Simulation summary

* Cs₂Rh₂NiS₄ in Fmmm: HSE06 hybrid DFT (remark: doubtful: it includes the strain energy of another functional's geometry) formation energy -0.91 eV per atom
* Ti2Co in I4/mmm, (100) surface, 11.8 Å film: BLYP E_vac − E_F 2.75 eV
* manganese aluminum (MnAl), (100)-oriented film, approximately 8 Å thick, indexed in the unit cell of the ordered structure: HSE06 hybrid DFT total magnetic moment per atom 1.74 μB/atom
* La₂AgZn₄Ge₃ in P-4m2, neutral zinc-on-lanthanum antisite (ZnLa), supercell size: 30 atoms: vdW-DF2 density of states within about 0.4 eV of the Fermi energy 0.313 states/eV per atom
* SrPtNiGa₂ in P4/nmm, neutral nickel-on-gallium antisite (NiGa) (4-fold site), 30-atom simulation cell, with respect to the elemental phases: r2SCAN meta-GGA formation energy 1.38 eV
* strontium tellurate (SrTeO₄) in C2/c: HSE06 hybrid DFT (remark: doubtful: two programs disagree under PBEsol) computed energy of the lowest unoccupied state relative to the highest occupied state 3.556 eV
* TiCu₃AgAl in Amm2: OFR2 (remark: doubtful: it includes the strain energy of another functional's geometry) mixing energy relative to TiCu₄Al and TiAg₄Al in the Cmmm structure 44.85 meV/atom
* Cu₂PSe₄ in I-42m, (101) facet, 4.8 Å thick film: HISS (remark: doubtful: it includes the strain energy of another functional's geometry) γ_surf 0.17 J/m^2
* RbSrCl₃ in Pnma, (001) facet, 7.6 Å thick film: DFT (PBEsol) γ_surf 0.25 J/m^2
* Fe₄Co in P-3m1, (10-10) facet, 4.2 Å thick film: r2SCAN meta-GGA (remark: doubtful) E_vac − E_F 4.20 eV
* ZrTi₂Sn₂S₁₀ in P3m1, neutral sulfur monovacancy (VS) (site 7 of 10), 45-atom simulation cell, with respect to the elemental phases: DFT-LDA (remark: doubtful: it includes the strain energy of another functional's geometry) formation energy 1.69 eV
* Ta₃Mo₂Rh in P4/mmm, (101) facet, 9.1 Å thick film: MGGAC computed band gap E_g 0.00 eV
* Sc₃RhCo₂Ge₃ in Amm2: PET-OMat-S (machine-learned potential) B_0 133 GPa
* 14H-lead(II) iodide in P3m1, 2D form, 4-layer slab: r²SCAN+rVV10 E_vac − E_CBM 3.79 eV
* Pb₅SSe₂Te₂ in Immm, neutral selenium monovacancy (VSe), 30-atom simulation cell, with respect to the elemental phases: HSE06 hybrid DFT (remark: doubtful: a reported test of magnetic order or of stability may not show what is said of it) formation energy 2.42 eV
* Ruddlesden–Popper Sr₃Ti₂O₇, silver incorporated on the titanium sublattice (AgTi), on 1 of 8 sublattice sites: DFT (PBEsol) ΔE_sub 10.92 eV
* WMo₂VTe₈ in P3m1, neutral molybdenum monovacancy (v_Mo) (site 1 of 2), 36-atom simulation cell, with respect to the elemental phases: BEEF-vdW (remark: doubtful: it includes the strain energy of another functional's geometry) formation energy 3.39 eV
* La₅Pd₂Au in I4/mcm, neutral gold-on-lanthanum antisite (AuLa) (14-fold site), supercell size: 32 atoms: r2SCAN meta-GGA density of states within about 0.4 eV of the Fermi energy 1.062 states/eV per atom
* Y₃InO₆ in R-3, mercury incorporated on the indium sublattice (HgIn) (site 2 of 2), on 1 of 4 sublattice sites: r2SCAN meta-GGA length of lattice vector a 9.549 Å, cell parameter along the c axis 11.10 Å, average distance from the dopant site to its 6 nearest neighbors 2.310 Å, volume change per atom 0.948 %
* hexagonal BaFeO₃, silicon incorporated on the oxygen sublattice (SiO) (site 1 of 2), on 1 of 18 sublattice sites: r2SCAN meta-GGA density of states within about 0.4 eV of the Fermi energy 0.266 states/eV per atom, spin polarization near the Fermi level -9.18 %, net spin magnetic moment per cell 25.78 Bohr magnetons, maximum site-projected spin moment 3.818 Bohr magnetons
* pentaniobium trisilicide (Nb₅Si₃) in Fmmm: DFT (PBEsol) density of states within about 0.4 eV of the Fermi energy 0.418 states/eV per atom
* NaCu₄S₄ in P-3m1, (11-20) facet, 7.5 Å thick film: CHGNet 0.3.0 (machine-learned potential) γ_surf 0.22 J/m^2
* Ag2GaS3 in Cc: DFT (PBEsol) (remark: without LO-TO splitting) highest Γ-point phonon frequency 345 cm⁻¹
* Ti₇Al in Fm-3m: BEEF-vdW density of states within about 0.4 eV of the Fermi energy 1.522 states/eV per atom
* La2Au3GaAl4 in P-4m2, neutral Al vacancy (site 3 of 3), 30-atom cell, from the pure elements: HSE06 hybrid DFT (remark: doubtful: it includes the strain energy of another functional's geometry) formation energy 1.77 eV
* Sc₄InGa₃N₈ in P3m1, neutral nitrogen monovacancy (VN) (site 7 of 8), 48-atom simulation cell, with respect to the elemental phases: r²SCAN+rVV10 formation energy 3.52 eV
* CeSnS₄ in P4/mmm: RPA@r²SCAN (remark: doubtful: the cell and its end members may not have kept one structure) mixing energy relative to CeS₂ and SnS₂ in the Fm-3m structure 44.92 meV/atom
* LaNi₂Ga in P6₃/mmc, (10-10) facet, 10.8 Å thick film: r2SCAN meta-GGA γ_surf 1.67 J/m^2
* platinum disulfide (PtS₂) in Pbca, 2D form, 3-layer slab: r²SCAN+rVV10 cleaving energy 0.40 J/m^2
* Pd₃CuSe₆ in R3: r²SCAN+rVV10 density of states within about 0.4 eV of the Fermi energy 0.411 states/eV per atom
* PtCuAl₂ in Fm-3m, neutral platinum-on-copper antisite (PtCu), supercell size: 32 atoms: DFT (PBEsol) density of states within about 0.4 eV of the Fermi energy 0.228 states/eV per atom
* In3AlP3As in Pmm2, Te substituting for As, 1 in 4: r2SCAN meta-GGA length of lattice vector a 4.135 Å, lattice constant b 8.400 Å, cell parameter along the c axis 5.844 Å, average distance from the dopant site to its 4 nearest neighbors 2.868 Å, volume change per atom 1.866 %